Computed values

formula	symmetry	system	functional	remark	result
ZrNiAuAl	P-6m2	-	OFR2	-	D(E) averaged from about 0.4 eV below to about 0.4 eV above EF 0.461 states/eV per atom
Sr2Ag2PBi	P3m1	-	HSE	-	D(E) averaged from about 0.4 eV below to about 0.4 eV above EF 0.037 states/eV per atom
SrPdSb	I41md	Na substituting for Sr, 1 in 10	PET-OMat-S (machine-learned potential)	-	ΔE_sub 1.75 eV
H2CoO2	P-3m1	two-dimensional (2D) nanosheet, 1L	r2SCAN+rVV10	-	cleaving energy 0.69 J m⁻²
Sc4AgZn2Al(10-10) surface	R-3m	film thickness 5.5 Å	r²SCAN	-	vacuum work function 3.25 eV
MgGa2	I4/mmm	-	GAM	-	C13 43.70 GPa; C33 76.41 GPa; C44 40.59 GPa; νH 0.292; vL (polycrystal) 4.110 km s⁻¹; transverse wave speed cT in a polycrystalline solid 2.228 km s⁻¹
Sr3TaGa2O9	P-3m1	-	r2SCAN+SOC	-	D(E) averaged from about 0.4 eV below to about 0.4 eV above EF 0.442 states/eV per atom
Ga3AlP3As	Pmm2	Te incorporated on the P sublattice (TeP) (site 3 of 6), 1 of 12 replaced	r²SCAN	-	a 3.922 Å; unit-cell parameter b 3.937 Å; unit cell dimension c 22.16 Å; mean distance between the dopant and its 4 nearest neighbours 2.694 Å; change in cell volume per atom 2.307 %
Cs3RhF6	R-3	neutral F vacancy, 30-atom cell, from the pure elements	SevenNet-l3i5 (machine-learned potential)	-	ΔEf 3.93 eV
YB6	Pm-3m	Sb substituting for Y, 1 in 8	r2SCAN-L	-	D(E) averaged from about 0.4 eV below to about 0.4 eV above EF 0.201 states/eV per atom
Ti2Rh3Cu	P-3m1	neutral vacant Cu site (VCu), relative to the pure elements, supercell of 36 atoms	MACE-MPA-0 (machine-learned potential)	-	ΔEf 1.18 eV
Cr3Si-type triniobium aluminide	-	-	r2SCAN+rVV10	-	D(E) averaged from about 0.4 eV below to about 0.4 eV above EF 1.182 states/eV per atom
Ge2As2Te5	P-3m1	Cd substituting for Ge, 12.5% Cd	r2SCAN0	-	calculated largest eigenvalue gap in the neighborhood of the Fermi level 1.255 eV; calculated energy separation between the highest filled and lowest empty states 1.255 eV
La2PtCuGe4	Amm2	(010) surface, 6.5 Å film	r²SCAN	-	surface energy σ 1.22 J m⁻²
Fe3Ga2(11-20) surface	R-3m	film thickness 4.0 Å	HSE12	doubtful: the cells may be in different spin or electronic states, so their differences needn't come from the stated change	D(E) averaged from about 0.2 eV below to about 0.2 eV above EF 0.154 states/eV per atom; spin polarisation of the electronic states near the Fermi level 58.21 %; maximum site-projected spin moment 3.290 Bohr magnetons
Ca2Ag2CoO2S2	I4/mmm	-	GGA-PBEsol	-	volume 15.0 Å3/atom
MoNi5	P-62m	-	EAM (force field)	without LO-TO splitting	highest phonon wavenumber at q = 0 (without LO–TO splitting) 293 cm⁻¹
Ca2Ni3CuSi2	P3m1	neutral vacant Si site (VSi) (next to 3 Cu and 3 Ni), 32-atom host supercell	r2SCAN+rVV10	-	D(E) averaged from about 0.4 eV below to about 0.4 eV above EF 0.509 states/eV per atom
Na2CdBr3Cl	Amm2	-	GGA-PBEsol	-	mean nearest-neighbour (NN) distance of chlorine for a coordination number of 4 2.732 Å
Sc3PdPt2Sn3	P-62m	-	TM	doubtful: it includes the strain energy of another functional's geometry	formation energy referenced to the P-62m phases of ScPtSn and ScPdSn -7.213 meV/atom
La14AlSn	P4/mmm	neutral He interstitial, 32-atom cell	r²SCAN	-	maximum atomic displacement in the host lattice 0.194 Å
MgHg4SeTe4	Imm2	-	rSCAN	-	calculated bandgap 0.00 eV
TaSn3S8	P2/m	Se substituting for S (site 1 of 4), 1 in 16	r2SCAN+D3(BJ)	-	D(E) averaged from about 0.4 eV below to about 0.4 eV above EF 0.165 states/eV per atom
TaMoS3Se	P-3m1	neutral Ta-on-Mo antisite, 36-atom cell	r2SCAN+rVV10	-	average nearest-neighbor outward relaxation at the defect site 0.025 Å; maximum atomic displacement in the host lattice 0.030 Å